First-principles data

Task: estimate the DFT (PBE) result for Ga3AlO6 (space group R3, #146).
Answer: volume 10 Å³ per atom

Task: estimate the DFT (PBEsol) result for W3Mo3B2P2 (space group Amm2, #38).
Answer: volume 13 Å³ per atom